At the RPBE level, the asymmetric 64° grain boundary (-1 -3 5)/(-2 0 1) in MnP-type NiSi (remark: not checked against measurements) shows a specific grain boundary energy of 1.05 J/m^2.

At the RPBE level, Σ3 (22-1)/(001)[1-10] asymmetric tilt grain boundary in fcc Rh (remark: the same calculation in r2SCAN missed its lab check) shows an interfacial energy of the grain boundary of 1.043 J/m^2.

According to PBEsol, the (31-44) twin boundary in WC-type MoP (remark: not checked against measurements) has an interfacial energy of the grain boundary of 1.631 J/m^2.

At the r²SCAN level, the Σ3 (552)/(112)[1-10] asymmetric tilt grain boundary in CsCl-type NiAl (remark: not checked against measurements; a lower structure may exist) shows a specific grain boundary energy of 0.836 J/m^2 and an excess volume per unit interface area of 0.33 Å.